r2SCAN+rVV10 gives tricarbonyl(2,3-dimethylbutadiene)ruthenium adsorbed on α-cristobalite SiO2(101) with 2.4 OSiMe3 and 2.4 OH per nm² (molecularly adsorbed at 0.61 per nm²) (remark: distant slab atoms move, so it may depend on the cell's size; one of several forms of this termination) a closest nonbonded contact between adsorbate Ru and surface H of 3.17 Å and a maximum change in Ru–C bond length upon adsorption of 0.013 Å.

transition-state theory on rev-vdW-DF2//r2SCAN+rVV10 predicts that the etch step (*Si)2(*SiH)SiH + H2O(g) → (*Si)(*SiH)SiH(OH) + *SiH (H2O breaking the Si-Si back bond) on Si(100)-(2×1) surface with every surface dimer terminated by one H per atom (1.18 nm² surface cell) (remark: r2SCAN+rVV10 missed its lab check on barriers) has a log10 of the gas-surface reaction rate per open site in s⁻¹ at 1 Torr and 25 °C, gas phase as the initial state of -18.9, a log10 of the gas-surface reaction rate per open site in s⁻¹ at 1 Torr and 250 °C, gas phase as the initial state of -9.8, a log10 of the gas-surface reaction rate per open site in s⁻¹ at 1 Torr and 600 °C, gas phase as the initial state of -4.8, a log10 of the rate constant (s⁻¹) from the adsorbed state at 25 °C of -12.7 and a log10 of the rate constant (s⁻¹) from the adsorbed state at 250 °C of -2.6.

HSE06 ΔSCF on r2SCAN+rVV10 geometries gives a surface In atom (bonded to 4 O, and to Cl of the adsorbate; 1.1 Å below the adsorbate-free surface's top heavy atom) beside intact adsorbed GaCl3 on clean surface of InGaZnO₄ in the amorphous phase (coverage 0.86 × 10¹⁴ cm⁻²) (remark: its lab check passed, but had no case like this; one small patch, and a learned potential made the glass; partly dissociated, with a bond stretched by over 18%; its calibration, in a metal, may not carry over) an E_B(In 3d5/2) (adsorbate-free surface E_vac = 0, calibrated to one experimental line) of 450.55 eV.

rev-vdW-DF2 predicts that CH₃NC(CH₂)NCH* dissociation into CH₃NCCH₂* and HCN* on Ru(101̄1) (remark: this method missed its lab check) has an activation energy from the adsorbed reactant of 0.51 eV.

PBE0-D3(BJ) on r2SCAN+rVV10 geometries gives one Ar atom in Nb₂O₅ (amorphous) (lowest-energy solute site in one amorphous cell, centred 2.61 Å from the nearest atom of the solute-free host, minimum solute–host separation r(Ar–O) = 2.77 Å) (remark: not checked against measurements; a learned potential made the glass) a gas insertion energy E_ins (w.r.t. the free gas, negative for binding) of 0.35 eV.

optB88-vdW//rev-vdW-DF2 predicts that surface decomposition of C₂H₅* to CH₃CH* + H* on the Si termination of Mo₃Si(110) (remark: not checked against measurements) has a reaction energy with each species adsorbed separately of 0.71 eV.

r2SCAN+rVV10 gives the reaction In* + 3 F* + 3 Zn(C2H5)2(g) → In vacancy + In(C2H5)3(g) + 3 ZnF(C2H5)(g) at a top In atom (originally bonded to 6 F) on InF₃(011̄2) (1.17 nm² surface cell) (remark: this method missed its lab check on which materials etch) a ΔE_rxn per atom removed (overall reaction) of 4.07 eV.

r2SCAN+rVV10 predicts that polar orthorhombic (Pca21) ZrO2 with La on 6.25% of the cation sites and Nb on 6.25% of the cation sites (stress-free, one quasi-random Zr28La2Nb2O64 cell, uniform polarization reversal with the polar and spacer layers swapping roles) (remark: this method missed its lab check; real films switch at far lower fields) has an E_c,int from the path's maximum slope, forward direction of 6.7 MV/cm and a theoretical intrinsic coercivity from the steepest slope of the polarization-reversal path, backward of 8.1 MV/cm.

rev-vdW-DF2 predicts that the AcBbA BcCaB structure of bilayer α-In₂Se₃ with octahedral sides out and tetrahedral sides in (sites labeled bottom to top, uppercase for anions, carriers induced equally by top and bottom gates, Fermi-Dirac occupations at 300 K, frozen geometry) (remark: not checked against measurements) has a carrier fraction in layer 1 (counted from the bottom) at 0.3×10¹³ cm⁻² electron doping of 0.48, a carrier fraction in layer 2 (counted from the bottom) at 0.3×10¹³ cm⁻² electron doping of 0.52, a carrier fraction in layer 1 (counted from the bottom) at 1×10¹³ cm⁻² electron doping of 0.49, a carrier fraction in layer 2 (counted from the bottom) at 1×10¹³ cm⁻² electron doping of 0.51, a carrier fraction in layer 1 (counted from the bottom) at 3×10¹³ cm⁻² electron doping of 0.49 and a carrier fraction in layer 2 (counted from the bottom) at 3×10¹³ cm⁻² electron doping of 0.51.

r2SCAN-D4//ωB97X-D3(BJ) predicts that the gas-phase dissociation MoCpMe(CO)3 → MoCpMe(CO)2 + CO (remark: not checked against measurements) has a ΔE_diss(0 K) of 1.81 eV.

ωB97M-V/C-PCM//B3LYP-D4 gives the borosilicate glass (BSG) wet-etch step in which aqueous HF₂⁻ cleaves the B–O bond of the model cluster [B(OH)F₂-OSiH₃]⁻ (reactants plus 3 explicit H2O, etchant conc. 1 M, dissociative mechanism) (remark: this method missed its lab check; in ωB97M-V/SMD it lies below a neighboring minimum, so is no barrier from that side; continuum solvation is poor at so high a charge) a Gibbs energy of the first transition state relative to the separated reactants (B-O breaks and H transfer, 25 °C) of 93.3 kJ/mol.

RPBE-D3//r2SCAN+rVV10 predicts that CH₃ on an a-Al₂O₃ surface with an OH density of 7.2 nm⁻² (molecularly adsorbed at 0.90 per nm²) (remark: not checked against measurements; one small patch, and a learned potential made the glass; the surface is metastable, as it has a lower form) has an E_ad (negative values indicate attraction to the surface) of -0.34 eV.

r2SCAN+rVV10 predicts that the reaction [C2F3O2]* + Mo(CO)6 → [C2F3O2]Mo(CO)5* + CO at a full inhibitor layer of CF3COOH (bound by CF3COOH + NH2* → C2O2F3* + NH3; 3.4 per nm²) on a-Si₃N₄ slab terminated by NH₂ (4.3 nm⁻²) and NH (4.3 nm⁻²) (1.16 nm² supercell) (remark: one patch of a glass that a learned potential made; the slab has a lower form) has a Bader charge of the reacting O atom at the transition state of -1.20 e, a Bader charge of the reacting Mo atom at the transition state of 1.46 e and a Bader charge of the reacting C atom at the transition state of 1.15 e.

one-shot HSE06 on r2SCAN+rVV10 orbitals and geometries gives a free-standing (101) film of 8 cation layers cut from polar orthorhombic (Pca21) HfO2 (polar axis c, in-plane lattice relaxed, with areas as cut, bare, faces named by its polarization as cut) (remark: not checked against measurements; the film left that phase as it relaxed, and what it became depends on the search) a surface excess energy per unit area relative to the parent crystal, averaged over both sides of 1.084 J/m² and an energy with respect to the bulk monoclinic (P21/c) phase of 379.7 meV per cation.

r2SCAN+rVV10 gives indium-doped zinc blende Ga₀.₇₅Sc₀.₂₅N, 8.33 at.% on the cation sublattice (zero external stress, random alloy modelled by one Ga₃₂Sc₁₂In₄N₄₈ SQS) (remark: not checked against measurements) a cell length a of 4.623 Å.

harmonic transition-state theory on optB88-vdW//rev-vdW-DF2 predicts that the reaction Rh(C2H4)2(Cp)* → Rh(cyclo[CCHCHCHCH])(C2H4)2* + H* on Rh(111) precovered with 10.2 O per nm² (1.57 nm² cell) (remark: the same calculation in rev-vdW-DF2 missed its lab check on clean surfaces' barriers; any barrier to entering the layer is left out; may be too fast, as any rise to the separated fragments isn't counted) has a log10(reaction probability per collision from the gas) at 300 °C, site blocking by the layer ignored of 0.0.

DFT-r2SCAN gives indium monophosphide [#216] (compression ∥ [100], all other σ_ij = 0) a transverse strain perpendicular to the loading direction and to [010] at 24% compressive strain of 9.9 %, a transverse strain perpendicular to the loading direction and to [010] at 26% compressive strain of 10.8 %, a transverse strain perpendicular to the loading direction and to [010] at 28% compressive strain of 11.7 % and a transverse strain perpendicular to the loading direction and to [010] at 30% compressive strain of 12.6 %.

r2SCAN-D4//ωB97X-D3(BJ) predicts that the gas-phase dissociative ionization e⁻ + GeMeCl3 → GeCl3⁺ + CH3 + 2 e⁻ (remark: not checked against measurements) has a thermochemical threshold at 0 K of 11.65 eV.

r2SCAN+rVV10 gives a tetragonal P4mm KNbO₃(001) slab between two Ru-terminated RuAl(001) contacts held at the same potential (thickness 17 cation planes, terminated by NbO₂, RuAl in the CsCl structure strained to match the ferroelectric, abrupt junctions, single-domain state, plane 1 at the interface that P points away from) (remark: not checked against measurements; the electrode is strained by up to 5.8%) a g(E_F) for cation layer 13 of 0.017 per eV per cation, a g(E_F) for cation layer 14 of 0.00066 per eV per cation, a g(E_F) for cation layer 15 of 0.068 per eV per cation, a g(E_F) for cation layer 16 of 0.0063 per eV per cation and a g(E_F) for cation layer 17 of 0.11 per eV per cation.

r2SCAN+rVV10 predicts that an unsupported 4-cation-layer slab model of the rutile (P42/mnm) SnO₂ (110) surface (2×1 in-plane cell, NH takes the place of 2 of the oxygen atoms per 43 Å² of each surface) (remark: not checked against measurements) has a mean cation–anion bond length in cation layer 1 (numbered from the surface, average of the two faces) of 2.073 Å and a mean cation–anion bond length in cation layer 2 (numbered from the surface, average of the two faces) of 2.062 Å.

ωB97M-V/SMD//B3LYP-D4 predicts that Si cluster model Si(SiH₃)₂F-SiH₃ undergoing Si-Si oxidation by aqueous peroxyacetic acid (1 M etchant, +3 explicit H2O, multi-step oxidation) (remark: this method missed its lab check; the change with temperature is unreliable) has a largest free energy barrier at 80 °C measured from the reactants or any preceding minimum of 90.0 kJ mol⁻¹ and a log10 of the Eyring rate constant per bond (s⁻¹) at 80 °C and 1 M etchant of -0.4.

r2SCAN molecular dynamics predicts that the recoil ejection of GeH from the surface of Si0.5Ge0.5(100)-(2×1), with one H on each dimer atom (kick along the outward normal to the group GeH as a whole, which has 1 Ge-Ge and 2 Ge-Si bonds to the surface and whose Ge lies 1.46 Å below the highest atom, 1.22 nm² cell at 0 K, one trajectory after a recoil of 9.53 eV) has an attractive force drawing GeH back to the surface after 10.32 fs of 3.09 eV/Å, an attractive force drawing GeH back to the surface after 21.69 fs of 4.21 eV/Å, an attractive force drawing GeH back to the surface after 35.46 fs of 3.52 eV/Å, an attractive force drawing GeH back to the surface after 50.18 fs of 1.81 eV/Å, an attractive force drawing GeH back to the surface after 68.05 fs of 1.61 eV/Å and an attractive force drawing GeH back to the surface after 88.24 fs of 1.22 eV/Å.

DFT-HSE06 gives ScPdSi [Pnma] (r2SCAN structure, axes b < a < c) an average Fermi velocity of 4.51 ×10⁵ m/s.

B2GP-PLYP-D3(BJ)//ωB97X-D3(BJ) gives the gas-phase ion-pair formation e⁻ + GaH2(NMe2) → GaH2⁺ + NMe2⁻ + e⁻ (remark: not checked against measurements) a thermochemical threshold at 0 K of 10.01 eV.

ωB97M-V/SMD//B3LYP-D4 gives the Ge-H cleavage reaction between F⁻(aq) and the Ge(SiH₃)₃-H cluster model of SiGe (with 3 extra explicit water molecules and 1 M etchant, via a direct route with no adduct, other than the lowest route identified) (remark: this method missed its lab check; ωB97M-V's barriers for Ge and SiGe are far above those from measured etch rates) a largest free energy barrier at 25 °C measured from the reactants or any preceding minimum of 191.0 kJ mol⁻¹.

ωB97M-V//ωB97X-D3(BJ) gives the gas-phase dissociative ionization e⁻ + HfH(NMe2) → Hf(NMe2)⁺ + H + 2 e⁻ (remark: not checked against measurements; the spin-orbit correction may lower a closed shell slightly too much) a thermochemical threshold at 0 K of 8.80 eV.

RPBE on r2SCAN+rVV10 geometries predicts that In adatom on a free-standing 1T-TiS₂ monolayer containing a single top-layer S vacancy (remark: not checked against measurements; a trap on the path costs more to leave) has an out-of-plane diffusion barrier across the sheet from the top side, from the landing site of 2.57 eV and a penetration barrier from below, relative to the landing site of 2.88 eV.

HSE06 on r2SCAN geometries gives an In atom (neighbours O at 2.04, 2.13, 2.15 and 2.52 Å; nearest metal Ga at 2.92 Å; 2.04 Å from the defect) with the most spin in its sphere at an O vacancy (charge +1; the missing O was bonded to 2 In, 1 Ga and 1 Zn; nearest metals In at 2.0 Å, In at 2.0 Å, Ga at 2.2 Å, Zn at 2.5 Å and Zn at 3.6 Å) in amorphous oxide with a metal composition of In:Ga:Zn = 1:3:2 (remark: a learned potential made the glass; this form is never the stable one in HSE06) a local s spin magnetization inside the PAW sphere of 0.141 electrons, a p spin population ρ_p inside the atom's PAW sphere of 0.072 electrons and a d component of the site-projected spin magnetisation (PAW sphere) of 0.006 electrons.

r2SCAN + harmonic transition-state theory gives a dangling bond on an As atom bonded to two Ga and one Al, close to the interface of As-terminated GaAs(001) with Al₂O₃ (1.0 Å into the GaAs from interface 2, the lower As-terminated (001) face of GaAs against Al2O3, total charge +1, reaction: among the atoms of As-H + H in a bond of the channel, a step that breaks As-Al and As-H and forms As-H and Ga-As) (remark: one path at one site in one model; a more direct path may be much lower; only H's modes are counted; no tunnelling; not checked against measurements) a KIE (k_H/k_D) of the forward reaction at 125 °C of 2.3, a KIE (k_H/k_D) of the forward reaction at 400 °C of 1.8, a kinetic isotope effect on the reverse rate constant, k_H/k_D, at 125 °C of 2.7 and a kinetic isotope effect on the reverse rate constant, k_H/k_D, at 400 °C of 1.9.

r2SCAN ΔSCF predicts that an O atom (neighbours Ga at 1.92 Å (which has 4 O), Ga at 1.93 Å (6 O), In at 2.23 Å (4 O), In at 2.62 Å (7 O); 2.34 Å from the defect) at an O vacancy (charge 0; the missing O was bonded to 2 In and 1 Ga; nearest metals In at 1.5 Å, In at 1.8 Å, Ga at 1.9 Å, Ga at 3.5 Å and In at 3.6 Å) in a-InGaO (In:Ga = 2:1) (remark: not checked against measurements; a learned potential made the glass) has an O 1s core-level binding energy shift relative to the O average in the defect-free film of -0.26 eV.

scalar-relativistic r2SCAN predicts that an isolated pair of neutral Rb and Hg atoms (lowest electronic state found, positive if the Hg end is positive) has a dipole moment at R = 2.4 Å of 1.77 D, a dipole moment at R = 2.6 Å of 1.39 D, a dipole moment at R = 2.8 Å of 0.87 D, a dipole moment at R = 3 Å of 0.39 D, a dipole moment at R = 3.25 Å of -0.09 D and a dipole moment at R = 3.5 Å of -0.45 D.

r2SCAN+rVV10 predicts that the etch step *Mo + *O → MoO(g) (the Mo is an adatom, and takes O from the terrace) on Mo(110) + 0.9 O nm⁻² (terrace) (1.12 nm² surface cell) (remark: the open-shell product is less sure) has a zero-point correction to the reaction energy to the separated products of -0.05 eV.